Simulation summary

Task: estimate the HISS result for H_i near the Al2O3/In0.5Ga0.5As(110) interface (8.0 Å into the In0.5Ga0.5As from interface 2, the lower (110) face of In0.5Ga0.5As against Al2O3, bonded to 1 As at charge +1, bonded to 1 Ga at charge -1) (remark: one site in one model; shallow levels aren't counted).
Answer: stable charge across the gap of In0.5Ga0.5As 1 e